substitutional N_Si near the interface of SiO₂ with an Si(001) substrate, 1.5 Å deep in the Si from interface 2, site with 2 O and 2 Si bonds by HSE06 (remark: one site in one model; its rebonding leaves an atom further out short of a bond; this method missed its lab check) → isotropic 29Si hyperfine splitting constant of the atom bearing the most spin density, in the 0 charge state -195.9 MHz
In-Ga-O in the amorphous phase (In:Ga at. ratio 2:1), O atom (neighbours Ga at 1.89 Å (which has 5 O), Ga at 1.98 Å (5 O), In at 2.12 Å (5 O)), defect-free quenched configuration #6 by r2SCAN ΔSCF (remark: not checked against measurements; a learned potential made the glass) → oxygen 1s core-level binding energy minus its mean value in the film without defects -0.03 eV
adsorbate-free NiAl(110), ordered monolayer of the carboxylic acid C12H25NO2 (R-COOH → RCOO* + ½ H2, R = 11-aminoundecyl), coverage 3.46 molecules nm⁻², 2 per surface cell by optB88-vdW on rev-vdW-DF2 geometries (remark: this kind of calculation missed its lab check; such changes were mostly too negative; noisy by about 0.05 eV) → change in work function after coating (Δφ) -2.27 eV
amorphous In-Ga-Zn-O (In:Ga:Zn = 1:3:6), In atom (with a share of the trapped electrons; neighbours O at 2.14, 2.18 and 2.23 Å; nearest metal Ga at 2.65 Å; 2.83 Å from the defect) at interstitial H (charge -1; as a hydroxyl; nearest metals Zn at 2.6 Å, Zn at 2.6 Å, Zn at 2.6 Å, Ga at 2.7 Å and Zn at 2.7 Å) by HSE06 ΔSCF on r2SCAN geometries (remark: not checked against measurements; a learned potential made the glass; metals trap two of the electrons, and in HSE06 such forms are almost never as stable as charge +1; includes a lasting rearrangement of the glass; without the cell's charged background, about 0.2 eV higher per unit of positive charge) → indium 3d core-level binding energy minus its mean value in the film without defects -0.21 eV
HCOOH* → COOH* + H* on EtCp-precovered Ru(101̄5) (1.8 EtCp/nm²), surface cell area 1.69 nm² by harmonic transition-state theory on rev-vdW-DF2 (remark: this method missed its lab check on clean surfaces' barriers; an adsorbed state may be short-lived; the saddle is mainly another motion than the bond's breaking) → log10 of the rate constant of the forward reaction in s⁻¹ at 200 °C 11.8, log10 of the rate constant of the forward reaction in s⁻¹ at 300 °C 12.0, log10 of the rate constant of the forward reaction in s⁻¹ at 400 °C 12.2
C substituting for O, with H added, near the a-Al₂O₃/a-InGa₃Zn₂O₈ interface, in the amorphous InGa₃Zn₂O₈, 5.9 Å away from interface 1 by r2SCAN (remark: one site in one model; one charge is only metastable; the glass itself may hold the carrier; includes a wider rearrangement of the stack; the same calculation in HSE06 missed its lab check) → (+3/+2) charge transition level above the VBM of amorphous InGa₃Zn₂O₈ 2.25 eV
elementary step *N₂H₄ → *NH₂NH + *H on Rh(111) in the presence of 1.9 adsorbed MeCp per nm², surface cell area 1.57 nm² by RPBE//rev-vdW-DF2 → energy barrier for the surface reaction from the adsorbed initial state 1.02 eV, reverse barrier height, E_b,rev, from products at infinite separation on the surface 1.05 eV
reaction Pt(CH3)2(CO)2* → Pt(CH3)(CO)2* + CH3* on Si-terminated PtSi(011) (axes b < a < c) precovered with 5.7 Cl per nm², surface cell area 1.58 nm² by rev-vdW-DF2 (remark: this method missed its lab check on clean surfaces' barriers) → transition-state energy referenced to the vapor-phase reactant 1.42 eV
Ge(100)-(2×1), with one H on each dimer atom, etch step F2(g) → 2 F (together on a further Ge), with the surface's Ge-Ge parted (the first reaction of F2 near the Ge-Ge dimer bond of (*Ge)2(*GeH)GeF), 1.28 nm² cell by HSE06-D3(BJ)//r2SCAN+rVV10 (remark: not checked against measurements) → energy of the product state with respect to the non-interacting reactants -3.76 eV
Ta₂AlC (P6₃/mmc), Cl at a vacancy trap on the C sublattice, Cl coordinated by 6 Ta and 6 C, vacancy formation energy included, Cl from HCl releasing H₂, removed C referenced to elemental C by r2SCAN+rVV10 on rescaled r2SCAN geometries (remark: not checked against measurements; a site further from the vacancy may bind it more) → solution energy without ZPE correction 6.24 eV, ΔE_sol (with r2SCAN ZPE correction) 6.25 eV
water-induced Ge–H bond rupture in Ge(GeH₃)(SiH₃)₂–H, a cluster model for SiGe, in aqueous solution, neat H₂O, direct path not via an adduct, 3 added explicit H₂O by ωB97M-V/SMD//B3LYP-D4 (remark: this method missed its lab check; the change with temperature is unreliable; ωB97M-V's barriers for Ge and SiGe are far above those from measured etch rates) → activation free energy at 80 °C (largest rise from the reactants or any earlier minimum) 202.0 kJ/mol, common logarithm of the transition-state theory (TST) rate per bond per second in pure water at 80 °C -17.0, activation free energy at 160 °C (largest rise from the reactants or any earlier minimum) 213.8 kJ/mol, common logarithm of the transition-state theory (TST) rate per bond per second in pure water at 160 °C -12.8
bilayer with PtSe₂ below and PtSSe above, AbC AcB stacking, PtSSe layered S-Pt-Se from the bottom, stacking sequence read from the bottom up, capital letters denote anions, lattice-matched by strain by HSE06 on r2SCAN+rVV10 geometries (remark: not checked against measurements) → calculated energy band gap 1.2 eV
h-BN (P63/mmc), N on B's site next to N on B's site, at the measured lattice, charge -1, spin 1/2, about C1 symmetry, nucleus: N with 3 N at 1.40 to 1.46 Å, part of the defect, 2.74 Å from the atom with the most spin by PBEsol on HSE06 geometries (remark: a lower, rearranged state exists) → isotropic ¹⁴N hfcc 17.4 MHz, ¹⁴N anisotropic hyperfine constant b (A∥ = a + 2b) 0.74 MHz, ¹⁴N NQCC -7.36 MHz, site spin magnetisation (Voronoi-cell integration) 0.020 electrons
In-Zn-O in the amorphous phase (In:Zn at. ratio 5:1), O atom (bonded to 3 In and 1 Zn at 2.07 to 2.33 Å), defect-free quenched configuration #3 by LAK on r2SCAN geometries (remark: such values missed their lab check; a learned potential made the glass) → ¹⁷O quadrupolar coupling constant C_Q -1.88 MHz
hafnium silicate (I4₁/amd), Si_Hf-Si_Hf associate, lowest formation energy configuration for each q by HSEsol (remark: the supercell may bias an open shell's anisotropy; not checked against measurements) → algebraically smallest eigenvalue of P_ij, the elastic dipole tensor, in the +1 charge state with E_F at the valence-band edge (positive if the crystal expands) 7.7 eV, middle eigenvalue of the elastic dipole tensor, charge state +1, E_F at the valence band maximum (positive for lattice expansion) 13.8 eV, largest principal elastic dipole component, q = +1, Fermi level referenced to and set at the VBM (positive sign for lattice dilation) 24.2 eV
amorphous In-Ga-Zn-O (In:Ga:Zn = 1:4:1), O atom (bonded to 2 Ga and 1 Zn; 2.85 Å from the defect) at interstitial H (charge +1; as a hydroxyl; nearest metals Ga at 2.4 Å, Ga at 2.4 Å, Ga at 2.8 Å, Zn at 2.9 Å and Ga at 3.0 Å) by LAK on r2SCAN geometries (remark: such values missed their lab check; a learned potential made the glass) → ¹⁷O quadrupolar coupling constant C_Q 4.51 MHz